{"formula": "gas-phase reaction GeMe3(NCO) → GeMe3 + NCO", "xc": "a collision-limit estimate on PBE0-D3(BJ)", "remark": "not checked against measurements", "log10 of the upper-bound first-order rate constant (s⁻¹) in the high-pressure limit at 200 °C": -30.0, "log10 of the upper-bound first-order rate constant (s⁻¹) in the high-pressure limit at 300 °C": -21.6, "log10 of the upper-bound first-order rate constant (s⁻¹) in the high-pressure limit at 400 °C": -15.7}
{"formula": "gas-phase reaction ReI → Re + I", "xc": "a collision-limit estimate on PBE0-D3(BJ)", "remark": "not checked against measurements; a ground state's spin is unsure", "log10 of the upper-bound first-order rate constant (s⁻¹) in the high-pressure limit at 200 °C": -10.7, "log10 of the upper-bound first-order rate constant (s⁻¹) in the high-pressure limit at 300 °C": -6.4, "log10 of the upper-bound first-order rate constant (s⁻¹) in the high-pressure limit at 400 °C": -3.4}
{"formula": "gas-phase reaction InBr3(SMe2) → InBr3 + Me2S", "xc": "a collision-limit estimate on r²SCAN-D4//PBE0-D3(BJ)", "remark": "not checked against measurements", "log10 of the upper-bound first-order rate constant (s⁻¹) in the high-pressure limit at 200 °C": 6.4, "log10 of the upper-bound first-order rate constant (s⁻¹) in the high-pressure limit at 300 °C": 8.4, "log10 of the upper-bound first-order rate constant (s⁻¹) in the high-pressure limit at 400 °C": 9.9}
{"formula": "gas-phase reaction Ni(dmap)2 → Ni(dmap) + dmap", "case": "dmap: 1-dimethylamino-2-propoxo", "xc": "a collision-limit estimate on r²SCAN-D4//PBE0-D3(BJ)", "remark": "not checked against measurements; a ground state's spin is unsure", "log10 of the upper-bound first-order rate constant (s⁻¹) in the high-pressure limit at 200 °C": -25.0, "log10 of the upper-bound first-order rate constant (s⁻¹) in the high-pressure limit at 300 °C": -16.7, "log10 of the upper-bound first-order rate constant (s⁻¹) in the high-pressure limit at 400 °C": -10.9}
{"formula": "gas-phase reaction AlMe2(OSiH3) → AlMe(OSiH3) + Me", "xc": "a collision-limit estimate on ωB97M(2)//PBE0-D3(BJ)", "remark": "not checked against measurements", "log10 of the upper-bound first-order rate constant (s⁻¹) in the high-pressure limit at 200 °C": -21.8, "log10 of the upper-bound first-order rate constant (s⁻¹) in the high-pressure limit at 300 °C": -15.1, "log10 of the upper-bound first-order rate constant (s⁻¹) in the high-pressure limit at 400 °C": -10.3}
{"formula": "gas-phase reaction SeMe(OH) → SeMe + OH", "xc": "a collision-limit estimate on PBE0-D3(BJ)", "remark": "not checked against measurements", "log10 of the upper-bound first-order rate constant (s⁻¹) in the high-pressure limit at 200 °C": -11.6, "log10 of the upper-bound first-order rate constant (s⁻¹) in the high-pressure limit at 300 °C": -6.6, "log10 of the upper-bound first-order rate constant (s⁻¹) in the high-pressure limit at 400 °C": -3.1}
{"formula": "gas-phase reaction GeMe3(OCH2CF3) → GeMe3 + OCH2CF3", "xc": "a collision-limit estimate on PBE0-D3(BJ)", "remark": "not checked against measurements", "log10 of the upper-bound first-order rate constant (s⁻¹) in the high-pressure limit at 200 °C": -22.8, "log10 of the upper-bound first-order rate constant (s⁻¹) in the high-pressure limit at 300 °C": -15.3, "log10 of the upper-bound first-order rate constant (s⁻¹) in the high-pressure limit at 400 °C": -10.1}
{"formula": "gas-phase reaction V(NtBu)(NH2)3 → V(NtBu)(NH2)2 + NH2", "xc": "a collision-limit estimate on ωB97M-V//PBE0-D3(BJ)", "remark": "not checked against measurements; unsure, as CCSD(T) disagrees", "log10 of the upper-bound first-order rate constant (s⁻¹) in the high-pressure limit at 200 °C": -13.2, "log10 of the upper-bound first-order rate constant (s⁻¹) in the high-pressure limit at 300 °C": -7.6, "log10 of the upper-bound first-order rate constant (s⁻¹) in the high-pressure limit at 400 °C": -3.7}
{"formula": "gas-phase reaction SnFCl3 → SnCl3 + F", "xc": "a collision-limit estimate on ωB97M(2)//PBE0-D3(BJ)", "remark": "not checked against measurements", "log10 of the upper-bound first-order rate constant (s⁻¹) in the high-pressure limit at 200 °C": -32.9, "log10 of the upper-bound first-order rate constant (s⁻¹) in the high-pressure limit at 300 °C": -24.2, "log10 of the upper-bound first-order rate constant (s⁻¹) in the high-pressure limit at 400 °C": -18.1}
{"formula": "the gas-phase reaction Ge(NEtMe)2 → Ge(NEtMe) + NEtMe", "xc": "a collision-limit estimate on r²SCAN-D4//PBE0-D3(BJ)", "remark": "not checked against measurements", "log10 of the upper-bound first-order rate constant (s⁻¹) in the high-pressure limit at 200 °C": -8.3, "log10 of the upper-bound first-order rate constant (s⁻¹) in the high-pressure limit at 300 °C": -3.3, "log10 of the upper-bound first-order rate constant (s⁻¹) in the high-pressure limit at 400 °C": 0.3}
{"formula": "gas-phase reaction Hf(NMe2)(OiPr)3 → Hf(OiPr)3 + NMe2", "xc": "a collision-limit estimate on ωB97M(2)//PBE0-D3(BJ)", "remark": "not checked against measurements", "log10 of the upper-bound first-order rate constant (s⁻¹) in the high-pressure limit at 200 °C": -21.5, "log10 of the upper-bound first-order rate constant (s⁻¹) in the high-pressure limit at 300 °C": -14.2, "log10 of the upper-bound first-order rate constant (s⁻¹) in the high-pressure limit at 400 °C": -9.0}
{"formula": "gas-phase reaction Ni(CO)3(PEt3) → Ni(CO)3 + PEt3", "xc": "a collision-limit estimate on r²SCAN-D4//PBE0-D3(BJ)", "remark": "not checked against measurements", "log10 of the upper-bound first-order rate constant (s⁻¹) in the high-pressure limit at 200 °C": 0.8, "log10 of the upper-bound first-order rate constant (s⁻¹) in the high-pressure limit at 300 °C": 4.1, "log10 of the upper-bound first-order rate constant (s⁻¹) in the high-pressure limit at 400 °C": 6.4}
{"formula": "gas-phase reaction AsF2 → AsF + F", "xc": "a collision-limit estimate on CCSD(T)//PBE0-D3(BJ)", "remark": "not checked against measurements", "log10 of the upper-bound first-order rate constant (s⁻¹) in the high-pressure limit at 200 °C": -31.7, "log10 of the upper-bound first-order rate constant (s⁻¹) in the high-pressure limit at 300 °C": -23.3, "log10 of the upper-bound first-order rate constant (s⁻¹) in the high-pressure limit at 400 °C": -17.5}
{"formula": "gas-phase reaction HfHCl3 → HfHCl2 + Cl", "xc": "a collision-limit estimate on ωB97M-V//PBE0-D3(BJ)", "remark": "not checked against measurements", "log10 of the upper-bound first-order rate constant (s⁻¹) in the high-pressure limit at 200 °C": -40.3, "log10 of the upper-bound first-order rate constant (s⁻¹) in the high-pressure limit at 300 °C": -30.2, "log10 of the upper-bound first-order rate constant (s⁻¹) in the high-pressure limit at 400 °C": -23.1}
{"formula": "gas-phase reaction TeBr → Te + Br", "xc": "a collision-limit estimate on ωB97M-V//PBE0-D3(BJ)", "remark": "not checked against measurements; spin-orbit coupling is treated only roughly", "log10 of the upper-bound first-order rate constant (s⁻¹) in the high-pressure limit at 200 °C": -8.6, "log10 of the upper-bound first-order rate constant (s⁻¹) in the high-pressure limit at 300 °C": -4.6, "log10 of the upper-bound first-order rate constant (s⁻¹) in the high-pressure limit at 400 °C": -1.7}
{"formula": "gas-phase reaction GeF2Cl2 → GeFCl2 + F", "xc": "a collision-limit estimate on PBE0-D3(BJ)", "remark": "not checked against measurements", "log10 of the upper-bound first-order rate constant (s⁻¹) in the high-pressure limit at 200 °C": -35.9, "log10 of the upper-bound first-order rate constant (s⁻¹) in the high-pressure limit at 300 °C": -26.5, "log10 of the upper-bound first-order rate constant (s⁻¹) in the high-pressure limit at 400 °C": -20.0}